Calculated properties

Crystal & Symmetry & System & Theory & Remark & Result \\
\hline
amorphous In-Zn-O with In:Zn = 1:5 & - & H atom (neighbours Zn at 1.67 Å (which has 4 O), Zn at 1.74 Å (3 O); nearest O at 2.39 and 2.40 Å) with the most spin in its sphere at interstitial H (charge 0; as H on metal; nearest metals Zn at 1.7 Å, Zn at 1.7 Å, Zn at 2.4 Å, Zn at 2.5 Å and Zn at 2.9 Å) & LAK on r²SCAN geometries & a learned potential made the glass; the structure isn't a minimum in HSE06; this form is never the stable one in HSE06 & isotropic ¹H hyperfine coupling 618 MHz; principal ¹H hyperfine value (smallest in size) 617 MHz; principal ¹H hyperfine value (middle in size) 618 MHz; principal ¹H hyperfine value (largest in size) 619 MHz \\
trimolybdenum silicide (Mo$_3$Si) & Pm$\bar{3}$n & vacancies created by randomly removing Si atoms, c = 12.0/100 per lattice site, or 48% relative to Si sites only, static ions, directional average & PBEsol + Kubo-Greenwood & not checked against measurements & residual resistivity 87.0 μΩ cm; residual resistivity per defect concentration 7.3 μΩ cm per % of sites \\
bare NiAl(110) & - & surface Al atom (bonded to 6 Ni and 3 Al, and to O of the adsorbate; 0.1 Å above the adsorbate-free surface's top heavy atom; one of 3 alike) beside reacted O3 (split into 3 × O (on Al and Ni)), coverage 1.08 per nm² & RPBE ΔSCF on r²SCAN+rVV10 geometries & its lab check passed, but had no case like this; its calibration, in a metal, may not carry over; other products may be lower & core-level Al 2p3/2 binding energy (from the Fermi level, calibrated to one measured line) 72.75 eV \\
zinc(II) oxide (ZnO) & - & In-for-Zn substitution adjacent to a Zn-site vacancy, charge -1, atom: O with 2 Zn at 1.91 Å and 1 In at 1.99 Å, 2.0 Å from the defect & r2SCAN & - & Bader charge of O (ground state) -1.23 e; change in the Bader charge of O (from the perfect crystal) 0.04 e \\
elementary step C$_2$H$_5$* + * → CH$_3$* + CH$_2$* on Si-terminated Mo$_5$Si$_3$(110) & - & - & RPBE//rev-vdW-DF2 & not checked against measurements & reaction energy (each species adsorbed separately) 0.18 eV \\
bare (100)-oriented copper surface & - & ordered monolayer of the thiol C18H38S (R-SH → RS* + ½ H2, R = octadecyl), coverage 5.26 molecules nm⁻², 2 per surface cell & optB88-vdW on rev-vdW-DF2 geometries & this kind of calculation missed its lab check; without the metal adatoms that real thiolates bind; such changes were mostly too negative; noisy by about 0.05 eV & change in work function on coating -1.80 eV \\
amorphous Si3N4 with 4.3 NH2 and 4.3 NH per nm² & - & reaction N-H* + IMe → N* and (IMe·H)* (IMe = 1,3-dimethylimidazol-2-ylidene), 1.16 nm² cell & optB88-vdW//r²SCAN+rVV10 & not checked against measurements; its edge-sharing tetrahedra may be unusually reactive; one patch of a glass that a learned potential made; the slab has a lower form & reaction energy (from the separated reactants to the adsorbed products) -0.71 eV \\
hydroxylated alpha-Al$_2$O$_3$ (0001) carrying 15.3 × 10¹⁴ bridging OH/cm² & - & band of the rock of CH3 bonded to O (2 modes per cell) at the reacting site after the step O-H* + Hf(MeCp)2Me(OMe) → O-Hf(MeCp)2(OMe)* + CH4, cell area 1.4 nm² & PBEsol & not checked against measurements; the product may have lower forms; rough, from few k-points & infrared intensity (per cell, summed over both in-plane directions) 460 km/mol \\